DFT results

P-3m1 Sm2O2S(0001) on P42/mnm TiO2(110), fit 2 by r²SCAN+rVV10 with HSE06 band edges (remark: 4f levels left out) -> valence band offset of the film with respect to the substrate 2.30 eV, conduction band offset of the film with respect to the substrate 2.86 eV
Fm-3m Au(111) on Cmcm AgCuS(001) by r²SCAN+rVV10 with HSE06 band edges (remark: this method failed a lab check: a barrier's change between two metals on one substrate) -> n-type barrier height 0.783 eV, p-type barrier height 0.346 eV
L12 NbIr$_3$(111)/L12 HfIr$_3$(111) interface by r²SCAN+rVV10 -> work of separation 6.43 J/m2, shortest nearest-neighbor distance across the interface 2.69 Å, work function of the film minus that of the substrate 0.402 eV
P4/nmm PrOI(001) on Fd-3m Si(100), fit 2 by r²SCAN+rVV10 -> shortest nearest-neighbor distance across the interface 3.29 Å, interface dipole -0.483 eV
tetragonal PaAs$_2$(001)/tetragonal Si$_3$Ge(110) [diamond structure (100)] interface by r²SCAN+rVV10 -> shortest nearest-neighbor distance across the interface 2.49 Å, interface dipole -0.483 eV
CaFeAl$_4$ (space group Pmma) by r2SCAN -> r2SCAN-calculated adhesion work W$_{adh}$ at the interface with MgO(001) 0.33 J/m2
cubic MgAu(110)/tetragonal PbTiO$_3$(100) interface by r²SCAN+rVV10 -> shortest nearest-neighbor distance across the interface 2.01 Å, interface dipole 0.464 eV
monoclinic Bi$_2$O$_3$(10-1)/rhombohedral Cs$_2$O(0001) heterojunction by r²SCAN+rVV10 with HSE06 band edges -> valence band offset of the film with respect to the substrate -2.24 eV, conduction band offset of the film with respect to the substrate -1.45 eV
Pmn21 Cu2MgSiSe4(010) on I-42d CuPN2(110) by r²SCAN+rVV10 with HSE06 band edges -> valence band offset of the film with respect to the substrate 0.467 eV, conduction band offset of the film with respect to the substrate -0.705 eV
cubic ScNiSb(110)/cubic La$_2$Hf$_2$O$_7$(110) interface by r²SCAN+rVV10 -> work of separation 0.967 J/m2, shortest nearest-neighbor distance across the interface 2.00 Å, interface dipole 1.34 eV
Cs2GeO2Se (space group P-1) by r²SCAN+rVV10 -> work of adhesion to Ag(111) (r2SCAN+rVV10) 0.42 J/m2, γ$_{int}$ with Ag(111) (r²SCAN+rVV10) 1.00 J/m2, ratio of work of adhesion to work of cohesion for the interface with Ag(111) (DFT, r2SCAN+rVV10) 0.18
P4/mmm NbIr(101) on P63/mmc Mg(10-11), fit 2 by r²SCAN+rVV10 -> work of separation 2.67 J/m2, shortest nearest-neighbor distance across the interface 2.58 Å, work function of the film minus that of the substrate 0.450 eV
fcc Au(111)/mullite-type Bi$_2$Al$_4$O$_9$(010) interface by r²SCAN+rVV10 -> shortest nearest-neighbor distance across the interface 2.62 Å, interface dipole 1.10 eV
rhombohedral RbTmO$_2$(10-11)/orthorhombic Bi$_2$SiO$_5$(110) heterojunction by r²SCAN+rVV10 with HSE06 band edges (remark: 4f levels left out) -> valence band offset of the film with respect to the substrate 0.349 eV, conduction band offset of the film with respect to the substrate 1.73 eV
P4/mbm V3B2(100) on C2/c SrGa4O7(100) by r²SCAN+rVV10 with HSE06 band edges (remark: this method failed a lab check: a barrier's change between two metals on one substrate) -> n-type barrier height 0.927 eV, p-type barrier height 3.45 eV
film of Lu$_3$Si$_5$ on AlGaAs$_2$(001) by r2SCAN -> γ$_{int}$ 0.326 J/m2